First-principles data

Calculations on a Zn atom (bonded to 5 O; to 4 O without the defect; 3.13 Å from the defect) at an O vacancy (charge +2; the missing O was bonded to 1 In and 3 Zn; nearest metals Zn at 2.2 Å, Zn at 2.2 Å, Zn at 2.3 Å, In at 2.4 Å and Zn at 3.0 Å) in amorphous InGaZnO_x (In/Ga/Zn molar ratio 1/3/6) with r2SCAN (remark: not checked against measurements; a learned potential made the glass; includes a lasting rearrangement of the glass; without the cell's charged background, about 0.2 eV higher per unit of positive charge; with the core hole its sign may differ) yield an initial-state zinc 1s core-electron binding energy minus its mean value in the film without defects of -0.03 eV and a Zn 1s binding energy shift without final-state effects, relative to the same atom in the absence of the defect of -0.17 eV.